First-principles data

We ran r²SCAN on the lutetium tungsten oxide Lu<sub>2</sub>WO<sub>6</sub> (P2<sub>1</sub>2<sub>1</sub>2<sub>1</sub>, no. 19) and found that its W–O nearest-neighbor distance is 1.84 Å and its Lu–O nearest-neighbor distance is 2.18 Å.
We ran r2SCAN+rVV10 on Sr<sub>4</sub>SbTe<sub>2</sub>Br (I4/mmm, no. 139) and found that its Sr–Sb nearest-neighbor distance is 3.21 Å, its Sr–Br nearest-neighbor distance is 3.30 Å and its Sr–Te nearest-neighbor distance is 3.30 Å.
When ZrS2Br12 (R-3m) is calculated with r2SCAN+rVV10, the S–Br nearest-neighbor distance is 2.23 Å and the Zr–Br nearest-neighbor distance is 2.64 Å.
We ran r2SCAN+rVV10 on the cesium aluminum phosphide Cs<sub>3</sub>AlP<sub>2</sub> (P2<sub>1</sub>/c, no. 14) and found that its Al–P nearest-neighbor distance is 2.24 Å, its Cs–P nearest-neighbor distance is 3.51 Å and its Cs–Al nearest-neighbor distance is 3.58 Å.